- regular Si-Si bond with added H and Cl near the interface of SiO2 on Si0.75Ge0.25(001) strained to Si, depth in Si0.75Ge0.25 = 1.6 Å, relative to interface 1: DFT (r2SCAN) (remark: one site in one model; this method missed its lab check) Si-H bond length (charge state 0) 1.495 Å, harmonic Si-H stretch wavenumber (charge state 0) 2099 cm-1, anharmonic Si-H stretch wavenumber (charge state 0) 2016 cm-1, harmonic Si-D stretch wavenumber (charge state 0) 1510 cm-1, anharmonic Si-D stretch wavenumber (charge state 0) 1467 cm-1